Calculations on a complex of a vacancy on the oxygen sublattice and tin substituting for hafnium in monoclinic HfO₂ (No. 14) (3-fold Hf-coordinated O site, mean distance 2.08 Å, total magnetic moment 0 μB for q = +2 and 1 μB for q = +1, metastable configuration for q = +1) with DD-r2SCAN (remark: one charge is never the lowest (negative U); such values missed their lab check) yield a free-to-bound emission linewidth at 0 K (electron capture in charge state +2) of 0.50 eV.